First-principles data

formula; space group; measured; method; result
KBiMnCl6; P-31c; -; r2SCAN+U+rVV10; θCW -1.2 K
La2Au2In3; C2/m; -; r2SCAN; "R(450 nm) 51 %; R(550 nm) 58 %; R(633 nm) 59 %; R(650 nm) 60 %"
potassium carbonate; #14; formation enthalpy -1151 kJ/mol, or -1.9882 eV/atom (298 K); r2SCAN; formation energy from the elements -1.91 eV/atom
Ga2Ni2Mg; #164; -; r2SCAN; "shear modulus μ 53.6 GPa; tensile modulus 139 GPa; lateral contraction ratio ν 0.30; volumetric mass density 6.51 g/cm³; modulus of hydrostatic compression 111 GPa; elastic anisotropy (universal index) 0.75"
SrBiMnSbO6; Pc; -; r2SCAN+U; "energy above the convex hull 1 meV/atom; volumetric mass density 7.08 g/cm³; ΔEf with SOC -2.031 eV/atom"
PtY6Se5; #12; -; r2SCAN; "Im ε_inter at ħω = 0.5 eV 43; Im ε_inter at ħω = 0.75 eV 29; Im ε_inter at ħω = 1 eV 21; Im ε_inter at ħω = 1.25 eV 16; Im ε_inter at ħω = 1.5 eV 14; Im ε_inter at ħω = 2 eV 7.6"
Bi6IrNi; #12; -; r2SCAN+rVV10; worst-axis ρ0λ 35.1 ×10⁻¹⁶ Ω m²
V5O12; P1; -; r2SCAN+U; "C44 54.3 GPa; C55 58.0 GPa; C66 48.0 GPa; C14 -3.9 GPa; C15 5.4 GPa; C16 10.1 GPa"
CaCs2I3Br; #71; -; r2SCAN+rVV10; "energy above the convex hull 19 meV/atom; cohesive energy per atom 3.30 eV/atom; volumetric mass density 3.90 g/cm³; ΔEf with SOC -1.912 eV/atom"
SrFe4P12; Im-3; -; r2SCAN; "mean Bader charge on strontium atoms 1.37 e; mean Bader charge on iron atoms 0.34 e; mean Bader charge on phosphorus atoms -0.23 e"
Na2KP; #59; -; r2SCAN+rVV10; "me*[001] 0.15 m0; electron mass parallel to the a-axis 0.17 m0; effective electron mass in the b direction 0.17 m0"
Rh2NiV; #123; -; r2SCAN; "R(450 nm) 70 %; R(550 nm) 71 %; R(633 nm) 72 %; R(650 nm) 72 %"
Au2Pd5Ni; #55; -; r2SCAN; "plasma energy ħω_p 4.51 eV; rms electron group velocity at EF 4.27 ×10⁵ m/s; resistivity–mean free path product (ρλ) 13.4 ×10⁻¹⁶ Ω m²; min. plasma freq. 4.09 eV; maximum plasma frequency 4.85 eV; electrical resistivity times electron mean free path (ρ·λ) for transport along the best axis 11.8 ×10⁻¹⁶ Ω m²"
CoZr4Ge; #124; -; r2SCAN; "Zr 4d electron count per atom (filled states) 3.1; band center ε_4d − EF of occupied Zr states -1.52 eV; Co 3d electron count per atom (filled states) 7.9; band center ε_3d − EF of occupied Co states -1.89 eV; Ge 4s electron count per atom (filled states) 1.3; band center ε_4s − EF of occupied Ge states -8.83 eV"
apatite-type NaSr3GdP3O12F; -; -; r2SCAN; "O 2p electron count per atom (filled states) 5.1; centre of gravity of the occupied O 2p states with respect to the top of the valence band -2.21 eV; F 2p electron count per atom (filled states) 5.8; centre of gravity of the occupied F 2p states with respect to the top of the valence band -2.33 eV"
GaPt5Sb; #123; -; r2SCAN; "N_5d(EF) of Pt in states/(eV·Pt atom) 0.16; N_4s(EF) of Ga in states/(eV·Ga atom) 0.005; N_4p(EF) of Ga in states/(eV·Ga atom) 0.10; N_5s(EF) of Sb in states/(eV·Sb atom) 0.006; N_5p(EF) of Sb in states/(eV·Sb atom) 0.039"
Hf6FeSb2; P-62m; -; r2SCAN; Fe-projected spin moment magnitude from a calculation with spin-orbit coupling 1.59 μ_B
ZrY4Sb5; #139; -; r2SCAN+rVV10; "plasma energy ħω_p 2.78 eV; rms electron group velocity at EF 5.74 ×10⁵ m/s; resistivity–mean free path product (ρλ) 37.6 ×10⁻¹⁶ Ω m²; min. plasma freq. 2.16 eV; maximum plasma frequency 3.04 eV; electrical resistivity times electron mean free path (ρ·λ) for transport along the best axis 32.2 ×10⁻¹⁶ Ω m²"
AgTlSeCl6; #149; -; r2SCAN+rVV10; "electric field gradient Vzz at Cl 21.1 ×10²¹ V/m²; asymmetry parameter η of the Cl EFG tensor 0.33; unsigned quadrupole coupling constant (QCC) of Cl 41.7 MHz; highest NQR transition frequency for Cl 21.2 MHz"
UPb2Rb2Se6; #12; -; r2SCAN+rVV10; formation energy from the elements -1.09 eV/atom
CuSc2Si3; #69; -; r2SCAN; "R(450 nm) 48 %; R(550 nm) 54 %; R(633 nm) 56 %; R(650 nm) 55 %"
Ga2InPd7; #139; -; r2SCAN; "unscreened Drude plasma energy 4.54 eV; smallest eigenvalue of the unscreened plasma frequency tensor 4.14 eV; LSPR quality factor −ε′/ε″ (λ = 633 nm) 0.33; solar absorptance αs (opaque) 36 %; luminous transmittance T_lum for a 10 nm thin film 25 %; spectral width of the indefinite-permittivity range 0.00 eV"
Sr2Ge2Bi; #65; -; r2SCAN+rVV10; "C_abs/V of a small sphere in water (400–700 nm) 11 μm²/μm³; C_abs/V of a small sphere in water (700–1350 nm) 11 μm²/μm³"
AcCa2NaO4; #139; -; r2SCAN shifted to the HSE06 gap+SOC; "refractive index extrapolated to infinite wavelength 1.84; electronic contribution to the dielectric constant 3.39; refractive index n (λ = 589 nm) 1.87; long-wavelength Δn 0.006; birefringence (λ = 589 nm) 0.007; Abbe no. 40"